Calculated properties

r2SCAN+rVV10 with HSE06 band edges run on rock salt PbSe in Fm3̄m, K replacing Pb (K_Pb), under the most favourable growth conditions for the dopant, Δμ_K = -1.97 eV and Δμ_Pb = -1.05 eV relative to the elemental phases (remark: not checked against measurements) finished: formation energy with Fermi level at valence band top (charge -1) = -0.03 eV, formation energy with Fermi level in mid gap = -0.39 eV
r2SCAN with HSE06 band edges run on rhombohedral BaTiO₃, Ag replacing Ba (Ag_Ba), under the most favourable growth conditions for the dopant, Δμ_Ag = 0 eV and Δμ_Ba = -5.79 eV relative to the elemental phases (remark: not checked against measurements) finished: formation energy with Fermi level at valence band top (charge +1) = 1.17 eV, formation energy with Fermi level at valence band top (charge -1) = 3.19 eV, formation energy with Fermi level in mid gap = 1.21 eV